Simulation summary

polar orthorhombic (Pca21) ZrO2 with Ca on 3.12% of the cation sites and compensating vacancies on 1.56% of the O sites, (111) film at 0% biaxial strain, one quasi-random Zr31CaO63 cell, single domain, axis 1 the long one and 3 along the polarization as counted from fluorite
functional: r2SCAN meta-GGA
remark: not checked against measurements
elastic constant C11: 341 GPa
elastic constant C22: 373 GPa
elastic constant C33: 373 GPa
elastic constant C23: 125 GPa
elastic constant C13: 104 GPa
elastic constant C12: 134 GPa

Al(CH3)ClI on the mixed aluminum/scandium-terminated Al3Sc (111) surface
functional: detailed balance with unit sticking on r2SCAN+rVV10//rev-vdW-DF2
remark: the same calculation in rev-vdW-DF2 missed its lab check on binding energies; some starts fell apart, so it may be short-lived
desorption rate constant at 200 °C, log10(k/s⁻¹): -4.8
desorption rate constant at 300 °C, log10(k/s⁻¹): -0.9
desorption rate constant at 400 °C, log10(k/s⁻¹): 1.7

an N dangling bond (backed by three Ga) near the interface of HfO2 on GaN(0001), 1.1 Å into the GaN from interface 2, the N face, (000-1), of GaN against HfO2, total charge 0, reaction: N• + H2 → N-H + H
functional: LC-ωPBE
remark: one path at one site in one model; the released atom ends up bonded, not free; may include a change elsewhere in the stack; not checked against measurements
E_a,rev: 1.44 eV

oxygen vacancy in TaN(001)/a-Al2O3/TaN(001) stack with 4.8 extra O atoms per nm², in a-Al2O3, 3.7 Å from the outermost atomic plane of the electrode at interface 2, coordinated by 3 Al, 8.0×10¹³ cm⁻²
functional: LAK
remark: one site in one model; includes a wider rearrangement of the stack; another form of the defect shifts it differently; only its sign was checked against measurements
electron barrier shift (positive for an increase in effective work function): -0.52 eV